Q: What does hybrid DFT (HSE06) give for tetragonal Ti₂Ru₃Al [No. 123] ((001) biaxial strain, ε = +2.4%)?
A: The lowest optical phonon frequency at Γ (imaginary shown as negative) is 112.9 1/cm.

Task: estimate the HISS result for orthorhombic NbMo₄Si [No. 38] (uniaxial [001] strain of +2%).
Answer: lowest optical phonon frequency at Γ (imaginary shown as negative) 120.4 1/cm

Q: What does WC give for gamma-FeSi₂ ((001) biaxial strain, ε = +3.6%)?
A: The lowest optical phonon frequency at Γ (imaginary shown as negative) is 270.1 1/cm.

Q: What does hybrid DFT (HSE06) give for orthorhombic CaAg₂GeS₄ [No. 23]?
A: The lowest optical phonon frequency at Γ (imaginary shown as negative) is 38.31 1/cm.

Q: What does EAM (force field) give for orthorhombic Co₄CuAgAl₂ [No. 65]?
A: The lowest optical phonon frequency at Γ (imaginary shown as negative) is 71.38 1/cm.

Q: What does DFT-PBEsol give for trigonal Pb₅CdS₆ [No. 164]?
A: The lowest optical phonon frequency at Γ (imaginary shown as negative) is 30.39 1/cm.

Task: estimate the hybrid DFT (HSE06) result for NbCo2Cu [Fm-3m] (remark: doubtful: a missing or small moment may come from starting with too little spin, or none).
Answer: lowest optical phonon frequency at Γ (imaginary shown as negative) 211.1 1/cm

Task: estimate the hybrid DFT (HSE06) result for tetragonal SrSnN [No. 129].
Answer: lowest optical phonon frequency at Γ (imaginary shown as negative) 81.60 1/cm